GGA-PBEsol predicts that the (010) face of monoclinic CuI2Br (space group P2_1/m) (11.9 Å film) (remark: doubtful: a missing or small moment may come from starting with too little spin, or none) has a work function Φ of 6.3 eV.
vdW-DF-cx predicts that the (11-20) face of rhombohedral Fe3Ga2 (space group R-3m) (4.0 Å film) has a work function Φ of 4.4 eV.